compound  space group  case  functional  remark  result  experiment
FrPbCO3F  P-6m2  (11-20) surface, 8.1 Å film  r²SCAN  doubtful: the cells may differ in a second way, such as a distortion that only some of them made, so their differences needn't come from the stated change  surface energy 0.26 J/m2  -
ScInSnF6  P3  sheet, 1 layer  vdW-DF-C09  doubtful  electron affinity 3.64 eV  -
trigonal ZrLi2F6  -  (10-10) facet, 12.9 Å thick layer  r²SCAN  -  electron affinity 1.83 eV  -
Ga3In2P5  #119  (100) facet, 4.0 Å thick layer  optB88-vdW  -  calculated smallest direct gap 1.543 eV  Ga0.6In0.4P (alloy, F-43m): optical gap = 1.85 eV (approximate, 3.5-4 nm film made by ion implantation on GaP(111), optical absorption)